{"formula": "GaN", "case": "aluminum–lithium defect pair (Al_Ga–Li_Ga), charge 0, spin 1, about C1 symmetry, nucleus: Ga with 4 N at 1.92 to 1.96 Å, 1.96 Å from the atom with the most spin", "xc": "r2SCAN on HSE06 geometries", "quadrupole coupling eQVzz/h of ⁶⁹Ga [MHz]": 12.9, "net spin on the atom (in its Voronoi cell) [electrons]": -0.005}
{"formula": "β-Ga2O3", "case": "aluminum–magnesium defect pair (Al_Ga–Mg_Ga), charge +1, spin 1, on the Ga site with 6 O at a mean 2.00 Å and the Ga site with 6 O at a mean 2.00 Å, about C1 symmetry, nucleus: Ga with 4 O at 1.81 to 1.92 Å, 1.92 Å from the atom with the most spin", "xc": "PBEsol on HSE06 geometries", "quadrupole coupling eQVzz/h of ⁶⁹Ga [MHz]": 25.4, "net spin on the atom (in its Voronoi cell) [electrons]": -0.003}